Simulation summary

crystal; case; functional; remark; result
a bilayer of GaSe-type Ga2SSe (Se-Ga-Ga-S from the bottom) on GaS midway between AbbA BaaB and AbbA CbbC stacking; sites lettered from the bottom, anions in capitals, strained to a common lattice; rev-vdW-DF2; not checked against measurements; Δφ (electrostatic potential in vacuum, above minus below) -242.8 mV
O vacancy with added 2 F near the interface of SiO2 on Si(001) (model 3); 0.3 Å into the Si from interface 1; HSE06; one site in one model; net spin magnetic moment in charge state +2 0.00 μ_B
w-aluminium nitride; C-Ga pair (C(N)–Ga(Al)), charge +1, spin 1, about C1 symmetry, nucleus: Al with 3 N at 1.85 to 1.86 Å and 1 C at 2.09 Å, 2.09 Å from the atom with the most spin; HSE06; -; "quadrupole coupling constant CQ(²⁷Al) 14.3 MHz; EFG asymmetry parameter η 0.19; net unpaired spin inside the atomic Voronoi polyhedron 0.075 electrons; net p-electron spin within the atom's projector augmented-wave sphere 0.031 electrons; Nd↑ − Nd↓ in the atom's PAW sphere 0.019 electrons"
low-density amorphous InGaZnO4 (5.24 g/cm³); "Ga atom (neighbours O at 1.84, 1.84 and 1.89 Å; nearest metal Zn at 2.83 Å; 1.85 Å from the defect) with the most spin in its sphere at an O vacancy holding one H (charge 0; as H on metal; the missing O was bonded to 2 In, 1 Ga and 1 Zn; nearest metals Zn at 1.7 Å, Ga at 1.9 Å, In at 2.3 Å, In at 2.6 Å and In at 3.9 Å)"; r2SCAN; "not checked against measurements; a learned potential made the glass; this method's Ga and In couplings were 30 to 70% too small in two measured radicals; the isotropic part lacks core polarization; this form is never the stable one in HSE06"; "isotropic ⁶⁹Ga hyperfine interaction A_iso 1593 MHz; principal hyperfine parameter Aii(⁶⁹Ga), smallest by absolute value 1534 MHz; principal value of A(⁶⁹Ga) with the second-largest magnitude 1535 MHz; gallium-69 principal hyperfine parameter A of largest magnitude 1712 MHz"
pre-reactive complex in the gas-phase reaction of Al(C2H5)3 with CH3C(O)OH forming Al(CH3C(O)O)(C2H5)2 and C2H6; singlet; PW6B95-D3(BJ)//ωB97X-D3(BJ); not checked against measurements; enthalpy minus the summed enthalpies of the isolated reactants, all at 298 K -90.3 kJ/mol
a 4-atom Sn cluster on bare Ge(100), with buckled dimers (p(2×2)); lowest form found, unreacted with the surface; rev-vdW-DF2; "the same calculation in r2SCAN+rVV10 missed its lab check; the flat form isn't level"; "−E_form per atom of the adsorbed cluster, relative to isolated adatoms (positive = stable) 0.33 eV; energy cost of splitting off one atom as an isolated adatom 0.37 eV; binding energy relative to separate adsorbed clusters of 2 and 2 atoms (positive if bound) 0.25 eV"
α-cristobalite SiO2(101) with 4.9 single silanols per nm²; "band of the bend of OH bonded to Si (mixed with the symmetric Si-O stretch of OH bonded to Si; the 6th highest in wavenumber of 6 such; one mode per cell) at the reacting site before the step Si-O-H* + HfCl4 → Si-O-HfCl3* + HCl (earlier: SiCl4 binds at O-H and loses Cl as HCl, then H2O replaces the grafted group's Cl with OH, releasing HCl (three times)), 1.6 nm² cell"; PBEsol; "not checked against measurements; rough, from few k-points"; in-plane infrared intensity Ix + Iy per cell 66 km/mol
amorphous Ga-Zn oxide (Ga:Zn = 5:1); "Zn atom (bonded to 5 O; 3.17 Å from the defect) at an O vacancy holding one H (charge -1; as H on metal; the missing O was bonded to 3 Ga; nearest metals Ga at 1.6 Å, Ga at 2.1 Å, Ga at 2.2 Å, Zn at 3.2 Å and Ga at 3.6 Å)"; r2SCAN; "such values missed their lab check; a learned potential made the glass; metals trap two of the electrons"; "⁶⁷Zn C_Q 26.5 MHz; EFG asymmetry parameter η 0.81"